r²SCAN+rVV10 predicts that a stack of two BiS2 monolayers (remark: this method failed a lab check: normal stiffness) has a normal stiffness of 59.0 GPa/nm.
r²SCAN+rVV10 gives bilayer CoNiTe4 a normal stiffness of 92.9 GPa/nm, a shear stiffness of 16.8 GPa/nm and a gap between the layers' outermost nuclei of 2.85 Å.
r²SCAN+rVV10 gives a stack of two LaI2 monolayers (remark: this method failed a lab check: normal stiffness) a normal stiffness of 38.7 GPa/nm.
r²SCAN+rVV10 gives a stack of two CrSe2 monolayers a normal stiffness of 77.6 GPa/nm, a shear stiffness of 32.3 GPa/nm and a gap between the layers' outermost nuclei of 2.83 Å.
r²SCAN+rVV10 gives bilayer Pb2Bi2S5 a normal stiffness of 33.1 GPa/nm, a shear stiffness of 16.0 GPa/nm and a gap between the layers' outermost nuclei of 2.74 Å.
r²SCAN+rVV10 predicts that bilayer Pb5S2I6 (remark: this method failed a lab check: normal stiffness) has a normal stiffness of 55.2 GPa/nm.
r²SCAN+rVV10 predicts that bilayer BiSe2 has a normal stiffness of 50.7 GPa/nm, a shear stiffness of 13.0 GPa/nm and a gap between the layers' outermost nuclei of 1.80 Å.
r²SCAN+rVV10 gives a stack of two AsI3 monolayers (remark: this method failed a lab check: normal stiffness) a normal stiffness of 25.1 GPa/nm.
r²SCAN+rVV10 predicts that a stack of two MoSSe monolayers has a normal stiffness of 73.0 GPa/nm, a shear stiffness of 23.8 GPa/nm and a gap between the layers' outermost nuclei of 3.18 Å.
r²SCAN+rVV10 gives a stack of two LuHCl monolayers (remark: this method failed a lab check: normal stiffness) a normal stiffness of 47.5 GPa/nm.
r²SCAN+rVV10 predicts that a stack of two Nb2CuS4 monolayers has a normal stiffness of 79.8 GPa/nm, a shear stiffness of 11.4 GPa/nm and a gap between the layers' outermost nuclei of 3.04 Å.
r²SCAN+rVV10 predicts that a stack of two Mg(OH)2 monolayers (remark: this method failed a lab check: normal stiffness) has a normal stiffness of 172 GPa/nm.
r²SCAN+rVV10 predicts that a stack of two Bi3Se4 monolayers has a normal stiffness of 32.4 GPa/nm, a shear stiffness of 17.0 GPa/nm and a gap between the layers' outermost nuclei of 2.69 Å.
r²SCAN+rVV10 gives a stack of two PtTe2 monolayers a normal stiffness of 91.4 GPa/nm, a shear stiffness of 64.1 GPa/nm and a gap between the layers' outermost nuclei of 2.61 Å.
r²SCAN+rVV10 gives a stack of two Bi2Se2S monolayers a normal stiffness of 39.8 GPa/nm, a shear stiffness of 16.6 GPa/nm and a gap between the layers' outermost nuclei of 2.86 Å.
r²SCAN+rVV10 gives a stack of two Nb2GeTe4 monolayers a normal stiffness of 49.1 GPa/nm, a shear stiffness of 14.9 GPa/nm and a gap between the layers' outermost nuclei of 3.41 Å.